First-principles data

Q: What does hybrid DFT (HSE06) give for Sb substituting for Ga in CuAu-I ordered In0.5Ga0.5As (M_tot = 0 μ_B at q = +2, M_tot = 1 μ_B at q = +1)?
A: The offset ΔQ of the potential energy curve minima for charge states +2 and +1 is 2.51 amu^½ Å and the ΔR_max between charge states +2 and +1 is 0.13 angstrom.

Task: estimate the RPBE//r2SCAN+rVV10 result for the reaction O-H* + O-Fe(C5H5)* → (O)2Fe* + CpH (later ligand exchange; following O-H* + FeCp2 → O-Fe(C5H5)* + CpH; the grafted Fe is bonded to one O and one OH of the surface) on amorphous SiO2 surface bearing 4.1 OH groups per nm² (in-plane supercell area 1.45 nm²) (remark: r2SCAN+rVV10 missed its lab check on barriers; a spin crossing wasn't calculated; a structure isn't fully relaxed; may be largely strain; one patch of a glass that a learned potential made; the path was followed in a higher electronic state).
Answer: E_a 1.56 eV, reverse barrier height with respect to the products in their adsorbed state 1.36 eV and overall activation energy, largest rise from any state to a later one, with desorption included 1.56 eV

Q: What does r2SCAN+rVV10 give for Ge(111), with one H on each top Ge atom, after replacing 7.2 H per nm² by Br (1.25 nm² cell) (remark: this method missed its lab check on level shifts)?
A: The change in the vacuum level from the unmodified surface, with potentials aligned deep in the slab is 1.28 eV.

Q: What does DFT (r2SCAN) give for a free-standing (100) slab, 0.66 nm thick, of TaN (Fm-3m) (at 300 K, for charge transport in the [001] direction in a slab of 3 atomic planes) (remark: not checked against measurements)?
A: The conductance per unit width in the ballistic limit is 14.3 G₀/nm, the Sharvin conductance per unit cross section G_Sh/A is 1.68 ×10¹⁵ S/m², the ballistic conductance per area normalized to the bulk value is 1.13 and the CRTA conductivity divided by the bulk value at identical τ is 0.775.

Task: estimate the DFT (r2SCAN) result for a Ga atom (bonded to 4 O at 1.82 to 1.86 Å) (the highest in coupling of 3 such) in In-Ga-Zn oxide (amorphous, 1:4:1 metal atomic ratio) (defect-free, melt-quenched sample 5) (remark: such values missed their lab check; a learned potential made the glass).
Answer: ⁷¹Ga C_Q 14.6 MHz and asymmetry η_Q of the quadrupole coupling tensor 0.70

Q: What does DFT (PBEsol) give for the band of the symmetric C-H stretch of CH3 bonded to Si (the higher in wavenumber of 2 such; 2 modes per cell) at the reacting site after the step SiMe3Cl → SiMe3* + Cl* on adsorbate-free monoclinic HfO2(-111) (1.3 nm² per periodic cell) (remark: the product may have lower forms)?
A: The avg. bond length (stretching bonds) is 1.104 angstrom.

Q: What does PBEsol on HSE06 geometries give for Rh substituting for Hf in ordered Hf0.5Zr0.5O2 (Pc) (polar orthorhombic phase, Hf and Zr in alternate (001) planes, charge +1, spin 1, about C1 symmetry, nucleus: O with 1 Rh at 2.04 Å, 2 Zr at 2.14 to 2.27 Å and 1 Hf at 2.40 Å, 2.04 Å from the atom with the most spin)?
A: The ¹⁷O isotropic hyperfine coupling constant is -6.32 MHz, the ¹⁷O anisotropic HFCC A_aniso (A∥ = A_iso + 2A_aniso) is -6.68 MHz, the quadrupolar coupling constant χ of oxygen-17 is -4.67 MHz and the spin density integrated over the atom's Voronoi cell is 0.082 electrons.

Task: estimate the HSE06 on r2SCAN geometries result for an O atom (bonded to 2 In and 2 Ga; 2.80 Å from the defect) at interstitial H (charge +1; as a hydroxyl; nearest metals Ga at 2.5 Å, In at 2.6 Å, Ga at 2.6 Å, Ga at 2.7 Å and In at 2.8 Å) in In-Ga-O in the amorphous phase (In:Ga at. ratio 1:5) (remark: such values missed their lab check; a learned potential made the glass).
Answer: ¹⁷O quadrupole coupling constant (C_Q) -2.68 MHz

Q: What does r2SCAN+rVV10 give for GaN(0001), with NH2 on three in four of the top Ga atoms and NH3 on the rest, after adsorbing 3.8 HF per nm² (1.05 nm² cell) (remark: the polar slab has an unscreened field)?
A: The valence band maximum of the slab's upper half relative to vacuum is -5.47 eV and the lowest empty level of the top half of the slab, measured from vacuum is -2.00 eV.

Q: What does optB88-vdW//rev-vdW-DF2 give for the reaction RhCp(CO)2* + O* → RhCp(CO)* + CO2* on Rh(100) (remark: the same calculation in rev-vdW-DF2 missed its lab check; an adsorbate's ring lies on the surface, and has nearly left its metal; only an estimate, as no saddle converged)?
A: The activation barrier with respect to the separately adsorbed reactants is 1.24 eV.

Q: What does rev-vdW-DF2 give for atomic F on the Al/Ir-terminated IrAl(110) surface (the most weakly bound atom of an adsorbed layer of 5.9 F atoms/nm² (3 per cell), with the others left on the surface, most stable site)?
A: The signed vertical distance of F above the clean slab's top atoms is 2.31 angstrom, the F–Al NN distance is 1.69 angstrom, the minimum separation between this F and the remaining F adatoms is 4.57 angstrom and the q_Bader(F) is -0.84 e.

Q: What does DFT (r2SCAN) give for an O atom (bonded to 2 Ga; to 1 In and 2 Ga without the defect; 1.55 Å from the defect) at interstitial H (charge -1; as a hydroxyl; nearest metals Ga at 2.4 Å, Ga at 2.5 Å, Ga at 2.5 Å, In at 2.9 Å and Ga at 3.2 Å) in amorphous In-Ga oxide (In:Ga = 1:2) (remark: such values missed their lab check; a learned potential made the glass; metals trap two of the electrons, and in HSE06 such forms are almost never as stable as charge +1)?
A: The ¹⁷O quadrupole coupling constant (C_Q) is 4.26 MHz and the asymmetry η_Q of the quadrupole coupling tensor is 0.69.